{"formula": "tetragonal NaSr₂ReO₆", "sg": "I4/m, tetragonal", "xc": "r2SCAN meta-GGA", "density [g/cm^3]": 6.02, "energy relative to competing phases [meV per atom]": 16, "cohesive energy of the solid [eV atom⁻¹]": 5.44}
{"formula": "RbLuHfO4", "sg": "P2/m", "xc": "r2SCAN meta-GGA", "density [g/cm^3]": 6.66, "energy relative to competing phases [meV per atom]": 50, "cohesive energy of the solid [eV atom⁻¹]": 6.57}
{"formula": "tetragonal LiTeI", "sg": "P4₁, tetragonal", "xc": "r2SCAN+rVV10", "density [g/cm^3]": 4.28, "cohesive energy of the solid [eV atom⁻¹]": 2.67}
{"formula": "rhombohedral ScTa₂C₂", "sg": "R-3m, rhombohedral", "xc": "r2SCAN meta-GGA", "density [g/cm^3]": 10.70, "cohesive energy of the solid [eV atom⁻¹]": 7.78, "density of states at the Fermi level [per eV per atom]": 0.328}